First-principles data

Q: What does r2SCAN give for a Pt–Al defect pair (Pt_Si–Al_Si) in elemental silicon (in its lowest form at each charge) (remark: the spin is unsure)?
A: The charge-state -1 relaxation volume, Fermi level pinned to the valence band edge is 2.2 Å³, the ΔV_rel (q = -1, E_F = E_C) is 5.1 Å³, the minimum dE_f/dε over defect orientations for biaxial tensile strain in the (001) plane, q = -1, E_F at the VBM is -92 meV/%, the biaxial strain coefficient of the defect formation energy ((001) plane, tensile positive), highest value over all orientations, charge state -1, Fermi energy at the valence-band edge is 20 meV/%, the strain derivative of the defect formation energy for uniaxial stress along [110] (tensile strain positive), charge state -1, E_F at the VBM, minimum over defect orientations is -138 meV/% and the formation energy change per unit tensile strain under [110] uniaxial stress, highest value over orientations, q = -1, E_F at the valence band maximum is 52 meV/%.